Calculations on the recoil ejection of NH2 from the surface of NH2/NH-terminated amorphous Si3N4 after structural rearrangement (NH2 launched as a whole with 6.206 eV along the outward normal, its N having 1 bond to surface Si and lying 0.75 Å below the outermost atom, 1.16 nm² surface cell, T = 0 K, single trajectory) with r2SCAN molecular dynamics (remark: a learned potential made the glass) yield a magnetic moment summed over the atomic spheres of the NH2 at 6.34 fs of 0.00 μ_B, a magnetic moment summed over the atomic spheres of the NH2 at 15.1 fs of 0.00 μ_B, a magnetic moment summed over the atomic spheres of the NH2 at 25.6 fs of 0.42 μ_B, a magnetic moment summed over the atomic spheres of the NH2 at 42.1 fs of 0.56 μ_B and a magnetic moment summed over the atomic spheres of the NH2 at 61.12 fs of 0.60 μ_B.